{"compound": "ferroelectric LiTaO3", "space_group": "R3c", "system": "substitutional zirconium impurity at the tantalum site", "method": "HSE", "upper limit of the stable charge-state range [e]": 3, "lowest stable charge state [e]": -1}
{"compound": "bare W(110) surface relative to amorphous TiO2 with 4.1 OH nm⁻²", "system": "initial uptake of tetrakis(dimethylamido)hafnium after the inhibitor acetic acid (100 Pa; a layer with a one-molecule gap in each cell wherever it stays), P_prec = 10 Pa", "method": "transition-state theory on rev-vdW-DF2//r²SCAN+rVV10 (no better than guessing on published processes)", "remark": "this method missed its lab check on sticking probabilities; first steps on ideal surfaces, not a film's selectivity; one patch of a glass that a learned potential made; this approach missed its lab check on selectivity; uptake on TiO2 may be too high; uptake on W(110) is rough", "log10(R_W(110)/R_TiO2) for uptake at 150 °C": -32.1, "log10(R_W(110)/R_TiO2) for uptake at 250 °C": -27.3}
{"compound": "3C-SiC", "space_group": "F-43m", "system": "Cu on Si's site, neutral, 3 unpaired electrons, 1e20 defects/cm³, 300 K, relaxation-time approximation", "method": "r²SCAN + T-matrix and Boltzmann transport", "remark": "this method missed its lab check; leaves out scattering by the defect's spin or reorientation; may not be converged in the phonon mesh", "frequency below which phonons contribute 50% of κ_L [THz]": 2.1, "phonon mean-free-path threshold below which 50% of heat conduction occurs [nm]": 2400}
{"compound": "a 2-atom Ag cluster on Si(111), with one H on each top Si atom", "system": "unreacted with the surface", "method": "r²SCAN+rVV10", "remark": "this method missed its lab check", "energy of the heaped or upright form less the flat-lying form [eV]": -0.07}
{"compound": "reaction of the HF2⁻ anion with Si(CH3)2(NH2)–NHSiH3 (model compound for SiCN) that cleaves the Si–N linkage in water", "system": "3 additional explicit water molecules, 1 M etchant, associative mechanism", "method": "r²SCAN-D4/SMD//B3LYP-D4", "remark": "this method missed its lab check; in ωB97M-V/SMD it lies below a neighboring minimum, so is no barrier from that side", "free energy of the second transition state (2 hydrogen transfers) with respect to the isolated reactants at 25 °C [kJ mol⁻¹]": 46.3, "ΔG(isolated reactants → TS3) at 25 °C with Si-N bond breaking and H transfer in TS3 [kJ mol⁻¹]": 45.1}
{"compound": "atomic I adsorbate/Ti5Si3(0001) (mixed Si/Ti termination)", "method": "rev-vdW-DF2", "remark": "the program warned about an electronic state", "shortest I–Ti bond length between adsorbate and surface [Å]": 2.86}
{"compound": "In-Zn-O in the amorphous phase (In:Zn at. ratio 1:1)", "system": "In atom (bonded to 6 O; 3.94 Å from the defect) at an O vacancy (charge 0; the missing O was bonded to 3 In and 1 Zn; nearest metals Zn at 1.9 Å, In at 2.1 Å, In at 2.2 Å, In at 2.7 Å and Zn at 3.3 Å)", "method": "LAK on r²SCAN geometries", "remark": "such values missed their lab check, which had only other elements; a learned potential made the glass; the structure isn't a minimum in HSE06; it may ionize in a larger cell", "¹¹⁵In nuclear quadrupole coupling constant (C_Q) [MHz]": -172}
{"compound": "RuO4 adsorbate on a bare m-ZrO2(-111) slab", "system": "coverage 0.75 × 10¹⁴ cm⁻², molecular state", "method": "HSE06-D3//r²SCAN+rVV10", "remark": "not checked against measurements", "adsorption energy, negative when adsorption is favourable [eV]": -1.11}